## Li8Na4Hg3Pb (space group Pm-3m)
RPBE results
remark: doubtful: it includes the strain energy of another functional's geometry
energy of mixing from Li2NaPb and Li2NaHg in the Fm-3m structure: 10.99 meV/atom

## Li4Na2HgPb (space group P4/mmm)
revTPSS results
remark: doubtful: it includes the strain energy of another functional's geometry
energy of mixing from Li2NaPb and Li2NaHg in the Fm-3m structure: -0.215 meV/atom